{"compound": "Ti3IrO", "space_group": "I4/mcm", "method": "hybrid DFT (HSE06)", "electronic density of states near the Fermi level (within about 0.4 eV) [states/eV per atom]": 0.440}
{"compound": "tetragonal Al8Ni", "space_group": "I4/mmm", "system": "Ga_Al center (next to 11 Al and 1 Ni), 1-in-24 replacement", "method": "revTPSS", "electronic density of states near the Fermi level (within about 0.4 eV) [states/eV per atom]": 0.418}
{"compound": "cubic manganese", "space_group": "I-43m", "system": "Cd_Mn center (site 3 of 4), 1-in-29 replacement", "method": "OFR2", "remark": "doubtful", "electronic density of states near the Fermi level (within about 0.4 eV) [states/eV per atom]": 1.068, "spin polarisation near the Fermi level [%]": 8.51, "M_tot per cell [μ_B]": 9.269, "largest atomic spin magnetic moment [μ_B]": 3.147}
{"compound": "tetragonal SnCdS2", "space_group": "P4/mmm", "method": "MN15-L", "electronic density of states near the Fermi level (within about 0.4 eV) [states/eV per atom]": 0.135}